Calculated properties

Compound; Symmetry; System; Functional; Remark; Result
quartz (silica); #154; C–Ga defect pair (C_{O}–Ga_{Si}), charge 0, spin 1/2, about C1 symmetry, nucleus: O with 1 C at 1.38 Å and 1 Si at 1.64 Å, 1.38 Å from the atom with the most spin; r²SCAN on HSE06 geometries; -; "¹⁷O quadrupole coupling constant -9.80 MHz; net spin within the atom's Voronoi cell 0.123 electrons"
BuSH adsorbed on TiN(111), with a full layer of NH in the places of the next N; -; coverage 1.08 × 10¹⁴ cm⁻², molecular state; vdW-DF2; "not checked against measurements; an idealized termination"; adsorbate binding energy Eb (more negative = stronger binding) -0.52 eV